Simulation summary

[rev-vdW-DF2] Sc3Te2Se (space group P-3m1), -3% uniaxial strain along [0001]: average volume per atom = 23.3 A^3/atom